Within r²SCAN on HSE06 geometries, the Ti_Hf-N_i associate in monoclinic HfO2 in No. 14 (charge 0, spin 1/2, about C1 symmetry, nucleus: Hf with 6 O at 2.03 to 2.25 Å and 1 N at 2.24 Å, 2.24 Å from the atom with the most spin) (remark: this charge is never the stable one) is found to have a net spin on the atom (in its Voronoi cell) of 0.005 electrons.